Calculated properties

| crystal | case | theory | remark | standard deviation of the whole ESR pattern from In, Ga and H hyperfine splittings [mT] | standard deviation of the whole ESR pattern from In, Ga and H hyperfine splittings (without the nucleus that adds most) [mT] | participation ratio of the spin (as a share of a cell of about 170 atoms) |
|---|---|---|---|---|---|---|
| a-InGaZnO₄ (low density, 5.24 g/cc) | O vacancy holding one H (charge 0; as H on metal; the missing O was bonded to 1 Ga and 2 Zn; nearest metals Ga at 1.8 Å, Zn at 1.9 Å, Zn at 2.1 Å, Zn at 2.8 Å and Zn at 3.8 Å) | HSE06 on r2SCAN geometries | not checked against measurements; a learned potential made the glass; it may ionize in a larger cell; this form is never the stable one in HSE06 | 56.7 | 8.1 | 0.044 |